When an iridium-for-iron substitution in löllingite (As₂Fe) (1 in 8) is calculated with SevenNet-0 (machine-learned potential), the substitution energy is -0.40 eV.
We ran r²SCAN+D4 on an indium-for-cadmium substitution in wurtzite CdS (1 in 18) (remark: doubtful: it includes the strain energy of another functional's geometry) and found that its substitution energy is 1.03 eV.
When a phosphorus-for-selenium substitution in ordered CdS₀.₅Se₀.₅ (space group P4̄m2, no. 115) (1 in 8) is calculated with PET-OMat-S (machine-learned potential), the substitution energy is 1.75 eV.
We ran PBE+D3(BJ) on a germanium-for-antimony substitution in zinc-blende GaSb (1 in 16) (remark: doubtful: it includes the strain energy of another functional's geometry) and found that its substitution energy is 0.32 eV.
When a phosphorus-for-tellurium substitution in MgS₃TeZn₃ (space group P3m1, no. 156) (1 in 4) is calculated with MACE-MPA-0 (machine-learned potential), the substitution energy is 0.43 eV.
We ran PBE+D3(BJ) on Cl substituting for S in Janus PtSSe (space group P3m1) (1 in 9) and found that its substitution energy is 0.59 eV.
We ran SevenNet-l3i5+D3(BJ) (machine-learned potential) on Bi substituting for S in Sn2SSe3 (space group P3m1) (1 in 4) and found that its substitution energy is 1.17 eV.
When a tin-for-aluminum substitution in AlLaO₃ (space group I4/mcm, no. 140) (1 in 8) is calculated with r2SCAN meta-GGA (remark: doubtful: it includes the strain energy of another functional's geometry), the substitution energy is 7.46 eV.
When a gold-for-zinc substitution in Cu₂Se₄SiZn (space group I4̄, no. 82) (1 in 4) is calculated with r²SCAN+D3(BJ)-ATM, the substitution energy is 1.96 eV.
When an iodine-for-tellurium substitution (next to 3 Mo) in MoTe₄Ti (space group P6̄m2, no. 187) (1 in 16) is calculated with PET-MAD-S 1.6 (machine-learned potential) (remark: doubtful: it includes the strain energy of another functional's geometry), the substitution energy is 0.63 eV.
We ran GGA-PBEsol on Zr substituting for Ti (6-fold site) in Ti2NbCAs2 (space group P3m1) (1 in 8) and found that its substitution energy is -0.08 eV.
When Cd substituting for Zn in cubic perovskite KZnF3 (space group Pm-3m) (1 in 8) is calculated with r2SCAN meta-GGA, the substitution energy is 0.92 eV.
When a silver-for-zinc substitution in ilmenite-type GeO₃Zn (1 in 8) is calculated with GGA-PBE, the substitution energy is 3.71 eV.
When an aluminum-for-silicon substitution (site 3 of 3) in Ge₇Si₅Sn₂ (space group Cm, no. 8) (1 in 10) is calculated with r2SCAN meta-GGA (remark: doubtful), the substitution energy is 0.08 eV.
When a nitrogen-for-carbon substitution (next to 4 Si) in C₂SiW (space group P3m1, no. 156) (1 in 16) is calculated with GGA-PBEsol, the substitution energy is -1.65 eV.
When a lanthanum-for-barium substitution in BaOSZn (space group Cmcm, no. 63) (1 in 8) is calculated with r2SCAN meta-GGA, the substitution energy is 0.77 eV.
When a hafnium-for-thorium substitution in AuTh (space group Cmcm, no. 63) (1 in 12) is calculated with GGA-PBEsol, the substitution energy is 0.58 eV.
We ran r²SCAN+rVV10 on P substituting for Se in Se (space group P3121) (1 in 27) (remark: doubtful: it includes the strain energy of another functional's geometry) and found that its substitution energy is 0.78 eV.
We ran r2SCAN meta-GGA on an aluminum-for-germanium substitution (site 2 of 3) in ordered WGe₀.₇₅Si₁.₂₅ (space group Amm2, no. 38) (1 in 6) and found that its substitution energy is -0.79 eV.
When Bi substituting for Ti in tetragonal PbTiO3 (space group P4mm) (1 in 6) is calculated with DFT-LDA (remark: doubtful: it includes the strain energy of another functional's geometry), the substitution energy is 7.72 eV.
When a fluorine-for-oxygen substitution (6-fold site) in HfO₆Sr₂Ti (space group I4/m, no. 87) (1 in 18) is calculated with GGA-PBE, the substitution energy is 0.20 eV.
We ran PET-OMat-S (machine-learned potential) on a silver-for-magnesium substitution (site 1 of 3) in FH₇Mg₄ (space group Amm2, no. 38) (1 in 8) and found that its substitution energy is 3.16 eV.
We ran PET-MAD-S 1.6 (machine-learned potential) on an indium-for-mercury substitution in CdHgTe₃Zn (space group P3m1, no. 156) (under -2.4% of biaxial strain in the (0001) plane (on the ordered crystal's own axes), 1 in 4) and found that its substitution energy is -0.53 eV.
When a niobium-for-titanium substitution in ordered Zr₀.₅Ti₀.₅N (space group R3̄m, no. 166) (1 in 7) is calculated with GGA-PBEsol, the substitution energy is 1.19 eV.
We ran PET-OMat-S (machine-learned potential) on a phosphorus-for-germanium substitution in 3C-CGe (1 in 16) and found that its substitution energy is -0.16 eV.
We ran GGA-PBE on a silicon-for-phosphorus substitution in InP (space group I4̄m2, no. 119) (under -1.5% of biaxial strain in the (001) plane, 1 in 16) (remark: doubtful) and found that its substitution energy is 1.68 eV.
When an antimony-for-silicon substitution (6-fold site) in ordered Ge₁.₅Si₁.₅N₄ (space group R3̄m, no. 166) (1 in 6) is calculated with GGA-PBE (remark: doubtful: it includes the strain energy of another functional's geometry), the substitution energy is 5.38 eV.
When a fluorine-for-oxygen substitution (next to 2 Mg) in GeMgO₆Sn₄ (space group Pmm2, no. 25) (1 in 12) is calculated with SevenNet-0 (machine-learned potential) (remark: doubtful: it includes the strain energy of another functional's geometry), the substitution energy is -1.19 eV.
We ran GGA-PBEsol on P substituting for B in AlB2-type VB2 (space group P6/mmm) (1 in 16) and found that its substitution energy is 3.37 eV.
When a silver-for-rubidium substitution in ordered Cs₀.₇₅Rb₀.₂₅F (space group Pm3̄m, no. 221) (1 in 4) is calculated with optB88-vdW (remark: doubtful: it includes the strain energy of another functional's geometry), the substitution energy is 4.30 eV.
When a germanium-for-gallium substitution in Ga₂InN₃ (space group I4̄m2, no. 119) (under +2% of biaxial strain in the (001) plane (on the ordered crystal's own axes), 1 in 10) is calculated with PET-OMAD-S (machine-learned potential), the substitution energy is 0.55 eV.
We ran PET-OMAD-S (machine-learned potential) on a chlorine-for-selenium substitution (site 3 of 3) in HfSSe₃Ti (space group P3m1, no. 156) (1 in 12) (remark: doubtful: it includes the strain energy of another functional's geometry) and found that its substitution energy is -0.82 eV.